{"formula": "In2Si2Te5S", "case": "two-dimensional crystal", "xc": "r²SCAN", "remark": "doubtful", "hole effective mass (harmonic mean over directions) [mₑ]": 0.252}